Calculated properties

* K2CuBeCl6 in P2_1/m: r2SCAN+rVV10 net moment 0.00 μB/atom
* Li3AlS3 in P2_1: r2SCAN+rVV10 net moment 0.00 μB/atom
* Li2HfS3 in C2/m: DFT-PBE net moment 0.00 μB/atom
* LiAlF4 in C2/c: DFT-HSE06 net moment 0.00 μB/atom
* RbIrF7 in P-1: DFT-r2SCAN net moment 0.33 μB/atom
* H2SeO3 in P-1: r2SCAN+rVV10 net moment 0.00 μB/atom
* FeGa2O4 in I4_1/amd: r2SCAN+rVV10 net moment 0.00 μB/atom
* BaBiO2Br in I41/amd: r2SCAN+rVV10 net moment 0.00 μB/atom
* UTi4C2N3 in R-3m: DFT-r2SCAN (remark: the magnetic order is undecided) net moment 0.00 μB/atom
* Mn4Pt5Ga in Amm2: DFT-PBE net moment 0.00 μB/atom
* Pd2ClF3 in Pmn2_1: DFT-r2SCAN net moment 0.00 μB/atom
* Pt2BeAl2 in P-3m1: DFT-r2SCAN net moment 0.00 μB/atom
* ZnGeI4 in Pm: r2SCAN+D4 net moment 0.00 μB/atom
* NaReO4 in I-4: optB86b-vdW net moment 0.00 μB/atom
* BaNi3As3 in Pm-3n: DFT-PBE net moment 0.00 μB/atom
* CsLaTe2 in R-3m: DFT-r2SCAN net moment 0.00 μB/atom